Simulation summary

Fe2Pd8Ni in No. 12 / MACE-MPA-0 (machine-learned potential) / K_0 163 GPa
ordered LuSe0.8S0.2 in No. 139, -3% biaxial strain in the (001) plane, other dimensions held / PET-MAD-S 1.6 (machine-learned potential) / E_strain 32.35 meV per atom / mean in-plane stress (negative in compression) -8.654 GPa
Sr3Al2Ge2 in No. 71, -0.75% biaxial strain in the (100) plane / r2SCAN / density of electronic states g(E) within roughly 0.2 eV on either side of the Fermi level 0.260 states/eV per atom / E_strain 1.171 meV per atom / mean in-plane stress (negative in compression) -0.791 GPa
SrLaVO4 in No. 42 / PBEsol (remark: doubtful: it relaxed to a cell whose proportions differ from the given one's by over 8%) / E_f -2.97 eV/atom